Simulation summary

crystal & symmetry & system & theory & remark & result \\
\hline
β-Ga2O3 & C2/m & Zn on Ga's site, in its lowest form at each charge & HSEsol & the supercell may bias an open shell's anisotropy; not checked against measurements & formation energy sensitivity to equibiaxial tensile strain in the (001) plane for the defect with charge 0, ∂E_form/∂ε -51 meV/%; strain coefficient of the formation energy for uniaxial stress along [100], tension positive, charge state q = 0 -7 meV/% \\
monoclinic zirconium(IV) oxide & P2_1/c & complex formed by a carbon atom occupying an oxygen lattice site and a carbon atom occupying an oxygen lattice site, lowest-energy configuration for each charge state & r2SCAN & the supercell may bias an open shell's anisotropy; not checked against measurements & strain derivative of the defect formation energy, dE_f/dε, for biaxial tension in the (001) plane, q = +1, EF at the VBM -56 meV/%; strain derivative of the defect formation energy under uniaxial tension along [100], charge state +1, Fermi level at the VBM -34 meV/% \\
baddeleyite-type hafnium(IV) oxide & - & complex formed by a carbon atom occupying an oxygen lattice site and copper in an interstitial position, lowest-energy configuration for each charge state & r2SCAN & the supercell may bias an open shell's anisotropy; not checked against measurements & formation energy sensitivity to equibiaxial tensile strain in the (001) plane for the defect with charge 0, ∂E_form/∂ε -166 meV/%; strain coefficient of the formation energy for uniaxial stress along [100], tension positive, charge state q = 0 -63 meV/% \\
indium gallium zinc oxide & P2/m & complex formed by a nitrogen atom occupying an oxygen lattice site and a silicon atom occupying a gallium lattice site, ordered-cation model, ground-state structure for each q & r2SCAN & the supercell may bias an open shell's anisotropy; not checked against measurements & strain derivative of the defect formation energy, dE_f/dε, for biaxial tension in the (001) plane, q = +1, EF at the VBM 146 meV/%; strain derivative of the defect formation energy under uniaxial tension along [100], charge state +1, Fermi level at the VBM 30 meV/% \\
alpha-aluminum(III) oxide & R-3c & ruthenium in an interstitial position, lowest-energy configuration for each charge state & r2SCAN & the supercell may bias an open shell's anisotropy; not checked against measurements & strain derivative of the defect formation energy, dE_f/dε, for biaxial tension in the (001) plane, q = +3, EF at the VBM -32 meV/%; strain derivative of the defect formation energy under uniaxial tension along [100], charge state +3, Fermi level at the VBM -11 meV/% \\
cubic diindium trioxide & - & vacant indium site, lowest-energy configuration for each charge state & DD-r2SCAN & the supercell may bias an open shell's anisotropy; not checked against measurements & biaxial strain coefficient of the defect formation energy ((001) plane, tensile positive), lowest value over all orientations, charge state 0 -71 meV/%; maximum dE_f/dε over defect orientations for biaxial tensile strain in the (001) plane, charge state 0 8 meV/%; rate of change of the formation energy with uniaxial-stress tensile strain along [110], q = 0, lowest value over orientations -63 meV/%; highest slope of formation energy vs. tensile strain among defect orientations, uniaxial stress along [110], charge 0 69 meV/% \\
alpha-quartz SiO2 & P3221 & B on Si's site, in its lowest form at each charge & r2SCAN & the supercell may bias an open shell's anisotropy; not checked against measurements & formation energy sensitivity to equibiaxial tensile strain in the (001) plane for the defect with charge 0, ∂E_form/∂ε 23 meV/%; rate of change of the formation energy with uniaxial-stress tensile strain along [100], q = 0, lowest value over orientations -4 meV/%; highest slope of formation energy vs. tensile strain among defect orientations, uniaxial stress along [100], charge 0 36 meV/% \\
β-trisilicon tetranitride & P6_3/m & niobium atom occupying a silicon lattice site, lowest-energy configuration for each charge state & DD-r2SCAN & the supercell may bias an open shell's anisotropy; not checked against measurements & formation energy sensitivity to equibiaxial tensile strain in the (001) plane for the defect with charge 0, ∂E_form/∂ε -204 meV/%; rate of change of the formation energy with uniaxial-stress tensile strain along [100], q = 0, lowest value over orientations -111 meV/%; highest slope of formation energy vs. tensile strain among defect orientations, uniaxial stress along [100], charge 0 -12 meV/% \\
ordered Hf0.5Zr0.5O2 & Pc & oxygen divacancy, ordered phase of the alloy, minimum-energy defect configuration at each q & HSE06 & the supercell may bias an open shell's anisotropy; not checked against measurements & strain derivative of the defect formation energy, dE_f/dε, for biaxial tension in the (001) plane, q = +1, EF at the VBM 52 meV/%; strain derivative of the defect formation energy under uniaxial tension along [100], charge state +1, Fermi level at the VBM -2 meV/% \\
hafnium(IV) silicate & I4_1/amd & oxygen divacancy, lowest-energy configuration for each charge state & r2SCAN & the supercell may bias an open shell's anisotropy; not checked against measurements & strain derivative of the defect formation energy, dE_f/dε, for biaxial tension in the (001) plane, q = +1, EF at the VBM -10 meV/%; strain derivative of the defect formation energy for uniaxial stress along [100] (tensile strain positive), charge state +1, EF at the VBM, minimum over defect orientations -33 meV/%; strain coefficient of the formation energy (tension positive) for uniaxial loading along [100] with free lateral relaxation, most positive over orientations, charge +1, Fermi level at EV 24 meV/% \\
cubic yttrium sesquioxide & Ia-3 & oxygen self-interstitial, lowest-energy configuration for each charge state & HSE06 & the supercell may bias an open shell's anisotropy; not checked against measurements & (dE_f/dε_∥)_min over orientations, (001) biaxial strain, tension positive, q = +1, EF = E_VBM -103 meV/%; max. slope of formation energy vs. (001) biaxial tensile strain across orientational variants of the defect, q = +1, EF = VBM -53 meV/%; strain derivative of the defect formation energy for uniaxial stress along [110] (tensile strain positive), charge state +1, EF at the VBM, minimum over defect orientations -79 meV/%; strain coefficient of the formation energy (tension positive) for uniaxial loading along [110] with free lateral relaxation, most positive over orientations, charge +1, Fermi level at EV -4 meV/% \\
rutile germanium(IV) oxide & P4_2/mnm & yttrium atom occupying a germanium lattice site, lowest-energy configuration for each charge state & HSE06 & the supercell may bias an open shell's anisotropy; not checked against measurements & strain derivative of the defect formation energy, dE_f/dε, for biaxial tension in the (001) plane, q = +1, EF at the VBM -275 meV/%; strain derivative of the defect formation energy under uniaxial tension along [100], charge state +1, Fermi level at the VBM -76 meV/% \\
A-type lanthanum sesquioxide & - & copper atom occupying a lanthanum lattice site, lowest-energy configuration for each charge state & HSE06 & the supercell may bias an open shell's anisotropy; not checked against measurements & strain derivative of the defect formation energy, dE_f/dε, for biaxial tension in the (001) plane, q = -1, EF at the VBM -53 meV/%; strain derivative of the defect formation energy for uniaxial stress along [100] (tensile strain positive), charge state -1, EF at the VBM, minimum over defect orientations -49 meV/%; strain coefficient of the formation energy (tension positive) for uniaxial loading along [100] with free lateral relaxation, most positive over orientations, charge -1, Fermi level at EV 11 meV/% \\
rock-salt magnesium monoxide & - & complex formed by a lithium atom occupying a magnesium lattice site and a vacant magnesium site, lowest-energy configuration for each charge state & HSE06 & the supercell may bias an open shell's anisotropy; not checked against measurements & biaxial strain coefficient of the defect formation energy ((001) plane, tensile positive), lowest value over all orientations, charge state 0 -101 meV/%; maximum dE_f/dε over defect orientations for biaxial tensile strain in the (001) plane, charge state 0 6 meV/%; rate of change of the formation energy with uniaxial-stress tensile strain along [110], q = 0, lowest value over orientations -48 meV/%; highest slope of formation energy vs. tensile strain among defect orientations, uniaxial stress along [110], charge 0 46 meV/% \\